LDA run on AlAuNi2 (P4/mmm), constrained to the Ni2AuGa lattice (remark: doubtful: the average over energy may be far from the value at the Fermi level itself, and can even change the other way) finished: density of states within about 0.2 eV of the Fermi level = 0.341 states/eV per atom
r²SCAN run on Al2W3TaTi4 (P4mm) finished: density of states within about 0.2 eV of the Fermi level = 0.699 states/eV per atom
r2SCAN+SOC run on YCu3Ge (P4mm) finished: density of states within about 0.2 eV of the Fermi level = 0.445 states/eV per atom
vdW-DF-cx run on L12 TaCo3 (Pm-3m) finished: density of states within about 0.2 eV of the Fermi level = 0.960 states/eV per atom, mean Fermi velocity = 2.557 10⁵ m/s
HSE12 run on LuNi4Sn (Cmmm) finished: density of states within about 0.2 eV of the Fermi level = 0.424 states/eV per atom
TM run on AgCo2Zr2 (Immm), ε_biax = +0.75% in the (001) plane finished: density of states within about 0.2 eV of the Fermi level = 0.687 states/eV per atom, spin polarisation near the Fermi level = 5.62 %, largest spin moment on one atom = 0.621 μB
HSE run on HfGe2 (hafnium digermanide) (Cmcm) finished: density of states within about 0.2 eV of the Fermi level = 0.279 states/eV per atom
SG4 run on Rh2BaAs (R-3m), constrained to the BaRh2Sb lattice finished: density of states within about 0.2 eV of the Fermi level = 0.435 states/eV per atom, mean Fermi velocity = 3.803 10⁵ m/s